| crystal | symmetry | system | method | remark | result | lab value |
|---|---|---|---|---|---|---|
| WReSe₄ | - | two-dimensional (2D) nanosheet | DFT-r2SCAN | - | WF 4.35 eV | - |
| trigonal CsRhSe₂ | P3̄m1 | (112̄0)-oriented surface, thickness t = 11.6 Å | DFT-r2SCAN | - | mean nearest-neighbour (NN) spacing 2.706 Å; film thickness measured between the outermost atomic centers 11.57 Å; shortest interatomic distance 2.363 Å | - |
| tetragonal La₄InTe₃ | I4/mmm | (100)-oriented surface, thickness t = 16.0 Å | DFT-HSE06 | doubtful: it includes the strain energy of another functional's geometry | surface energy per unit area 0.50 J m⁻² | - |
| A15 Ta₃Au | - | vanadium on the Au site, 12.5% V-doped | DFT-r2SCAN | - | a-axis lattice constant 5.204 Å; mean dopant-site bond length (CN = 12) 2.839 Å; change in cell volume per atom -0.394 % | - |
| cubic ZrSe₂ | Fd3̄m | - | DFT-r2SCAN | - | bulk modulus K 39 GPa | - |
| monoclinic Y₂Cu₂O₅ | C2/m | - | MACE-MPA-0 (machine-learned potential) | without LO-TO splitting | maximum zone-center phonon frequency (no LO-TO splitting) 556 cm-1 | - |
| La4SnAsS2 | P2/m | neutral H interstitial, 32-atom cell, from the pure elements | MACE-MPA-0 (machine-learned potential) | - | defect formation enthalpy ΔHf -0.24 eV | - |
| trigonal PdTe₂ | P3̄m1 | Fe on the Pd site, site fraction 1/9 | HISS | - | density of states within about 0.4 eV of the Fermi energy 0.303 states/eV per atom | - |
| ScTiCo₂ | - | slab cut parallel to the (110) plane, ~8 Å thick, outermost Sc replaced by Mg | DFT-r2SCAN | - | WF 4.25 eV | - |
| tetragonal Ti₄CoZn₃ | P4/mmm | - | PET-OMat-S (machine-learned potential) | - | mean atomic volume 15.0 Å³ per atom | - |
| CaPd4P2 | P42/mnm | - | r2SCAN+SOC | - | density of states within about 0.4 eV of the Fermi energy 0.493 states/eV per atom | - |
| hexagonal WTe₂ | P6̄m2 | two-dimensional (2D) nanosheet, 2L | LDA+SOC | - | E_vac − E_CBM 3.97 eV | - |
| Ag2AlAsS4 | P1 | - | optB88-vdW | - | calculated widest DOS gap near the Fermi level EF 1.201 eV; calculated gap between the highest occupied and lowest unoccupied levels 1.201 eV | - |
| tetragonal MgPd₂Zn | I4/mmm | neutral Pd vacancy, supercell size: 32 atoms | MS0 | - | density of states within about 0.4 eV of the Fermi energy 0.262 states/eV per atom | - |
| monoclinic LaBS₃ | P2₁/m | (100)-oriented surface, thickness t = 20.1 Å | DFT-r2SCAN | - | surface energy per unit area 0.26 J m⁻² | - |
| tetragonal CaYPd₆ | P4/mmm | neutral Y vacancy, supercell size: 32 atoms | DFT-r2SCAN | - | mean outward displacement of first-shell atoms from the defect site -0.077 Å; displacement d_max of the most displaced host atom 0.078 Å | - |
| rhombohedral Na₂HfI₆ | R3̄ | - | DFT-r2SCAN | - | orientationally averaged effective hole mass (harmonic average) 0.777 m_0 | - |
| tetragonal InAl₅ | P4/mmm | (110)-oriented surface, thickness t = 10.4 Å | DFT-PBEsol | - | density of states within about 0.2 eV of the Fermi energy 0.449 states/eV per atom | - |
| LaAg3In2 | P63/mmc | - | DFT-r2SCAN | - | calculated E_gap 0.00 eV | - |
| Ga3Al2PSb4 | R3m | (11-20) surface, 4.2 Å film | AM05 | doubtful: it includes the strain energy of another functional's geometry | surface energy per unit area 0.44 J m⁻² | - |
| tetragonal SnS₂ | I4₁/amd | C on the S site, site fraction 1/16 | DFT (LDA) | doubtful | calculated widest DOS gap near the Fermi level EF 0.360 eV | undoped SnS2 (berndtite, P-3m1): band gap 2.1 eV |
| orthorhombic GaAlNAs | Pmn2₁ | (100)-oriented surface, thickness t = 3.5 Å | DFT-HSE06 | - | E_vac − E_CBM 3.23 eV | - |
| orthorhombic TiCoP | Pnma | (010)-oriented surface, thickness t = 5.3 Å | HSEsol | doubtful: it includes the strain energy of another functional's geometry | surface energy per unit area 3.12 J m⁻² | - |
| tetragonal Sr₂Mg₅In₃ | P4̄m2 | - | DFT-PBEsol | doubtful | density of states within about 0.4 eV of the Fermi energy 0.508 states/eV per atom | - |